DFT results

Task: estimate the GGA-PBEsol result for LaPdInGa2 (I-4m2, #119).
Answer: lowest q = 0 optical phonon frequency ν_opt (minus sign if imaginary) 64.89 cm⁻¹

Q: What does vdW-DF-cx give for Na2Se (P-3m1, #164)?
A: The lowest q = 0 optical phonon frequency ν_opt (minus sign if imaginary) is 70.96 cm⁻¹.

Q: What does GGA-PBEsol give for BeO (Pm-3n, #223)?
A: The lowest q = 0 optical phonon frequency ν_opt (minus sign if imaginary) is 323.2 cm⁻¹, the average lattice thermal conductivity at room temperature is 66.35 W/m·K and the average lattice thermal conductivity of the isotopically pure crystal at room temperature is 66.50 W/m·K.
In the lab, BeO (beryllia, P63mc) shows a thermal conductivity of 260 W/(m K) (298 K).

Q: What does HSE06 hybrid DFT give for ZrCoPtZn (F-43m)?
A: The lowest q = 0 optical phonon frequency ν_opt (minus sign if imaginary) is 134.7 cm⁻¹.

Task: estimate the HISS+SOC result for L12 TiAl3.
Answer: lowest q = 0 optical phonon frequency ν_opt (minus sign if imaginary) 280.5 cm⁻¹

Task: estimate the HSEsol result for LaNiO2 (P4/mmm) (-1.6% biaxial strain in the (001) plane) (remark: doubtful).
Answer: lowest q = 0 optical phonon frequency ν_opt (minus sign if imaginary) -162.2 cm⁻¹

Task: estimate the PET-MAD-S 1.6 (machine-learned potential) result for TaNb6Pd (I4/mmm, #139).
Answer: lowest q = 0 optical phonon frequency ν_opt (minus sign if imaginary) 98.22 cm⁻¹

Q: What does DFT-LDA give for 3R-MoSe2 (under uniaxial strain of +1% in the [1-100] direction)?
A: The lowest q = 0 optical phonon frequency ν_opt (minus sign if imaginary) is 167.2 cm⁻¹.

Q: What does GGA-PBEsol give for NaCuC2 (P4/mmm, #123) ((110)-plane biaxial strain: +2%, cell clamped out of plane)?
A: The lowest q = 0 optical phonon frequency ν_opt (minus sign if imaginary) is 92.19 cm⁻¹.

Task: estimate the SevenNet-0 (machine-learned potential) result for Sn2Ge9Si (P3m1, #156).
Answer: lowest q = 0 optical phonon frequency ν_opt (minus sign if imaginary) 17.51 cm⁻¹

Q: What does PET-OMat-S (machine-learned potential) give for SrAg2Te2 (P-3m1, #164)?
A: The lowest q = 0 optical phonon frequency ν_opt (minus sign if imaginary) is 30.95 cm⁻¹.

Q: What does GGA-PBEsol give for NbRhAg2 (P4/mmm)?
A: The lowest q = 0 optical phonon frequency ν_opt (minus sign if imaginary) is 86.48 cm⁻¹.

Task: estimate the PET-OMat-S (machine-learned potential) result for Rb4Li2BiSb (Amm2) (+3% uniaxial strain along [001], other dimensions held).
Answer: lowest q = 0 optical phonon frequency ν_opt (minus sign if imaginary) 35.57 cm⁻¹

Q: What does r2SCAN meta-GGA give for IrCu8 (I4/mmm, #139) (under uniaxial strain of -1.5% in the [110] direction)?
A: The lowest q = 0 optical phonon frequency ν_opt (minus sign if imaginary) is 123.1 cm⁻¹.

Task: estimate the BEEF-vdW result for Zn4S2SeTe (P3m1).
Answer: lowest q = 0 optical phonon frequency ν_opt (minus sign if imaginary) 31.78 cm⁻¹

Q: What does MEAM (force field) give for PdAl2 (P-62m, #189)?
A: The lowest q = 0 optical phonon frequency ν_opt (minus sign if imaginary) is 60.12 cm⁻¹.

Task: estimate the r2SCAN meta-GGA result for CuIn4AlTe8 (P-42m, #111).
Answer: lowest q = 0 optical phonon frequency ν_opt (minus sign if imaginary) 36.43 cm⁻¹

Task: estimate the GGA-PBEsol result for Pd2Tl3 (P-3m1, #164) ((10-10)-plane biaxial strain: -2.4%, cell clamped out of plane).
Answer: lowest q = 0 optical phonon frequency ν_opt (minus sign if imaginary) 65.49 cm⁻¹

Q: What does GGA-PBEsol give for FeRuRhGe (F-43m, #216)?
A: The lowest q = 0 optical phonon frequency ν_opt (minus sign if imaginary) is 192.7 cm⁻¹.

Q: What does r2SCAN+D3(BJ) give for HP1-SiS2 (P21/c) (at 4 GPa)?
A: The lowest q = 0 optical phonon frequency ν_opt (minus sign if imaginary) is 99.87 cm⁻¹.

Task: estimate the GGA-PBEsol result for RuPt (P4/mmm, #123) (constrained to the FePt lattice).
Answer: lowest q = 0 optical phonon frequency ν_opt (minus sign if imaginary) 191.0 cm⁻¹

Task: estimate the vdW-DF-cx result for β-Ag2CdI4 (I-42m, #121) (biaxially strained by +2.4% in the (100) plane).
Answer: lowest q = 0 optical phonon frequency ν_opt (minus sign if imaginary) 24.38 cm⁻¹

Q: What does HSE06 hybrid DFT give for Sc2PbZrO6 (R3, #146)?
A: The lowest q = 0 optical phonon frequency ν_opt (minus sign if imaginary) is 82.75 cm⁻¹.

Task: estimate the rVV10 result for PtPO2F6 (Cmmm, #65).
Answer: lowest q = 0 optical phonon frequency ν_opt (minus sign if imaginary) -315.9 cm⁻¹